Crystal & Symmetry & Functional & Mean density of states in a window of roughly ±0.2 eV centred on E$_{F}$ [states/eV per atom] & Spin polarization around the Fermi energy [%] & Maximum spin magnetic moment on a single atom [Bohr magnetons] \\
\hline
HfZrVS$_{6}$ & No. 146 & vdW-DF-C09 & 0.548 & 96.67 & 1.142 \\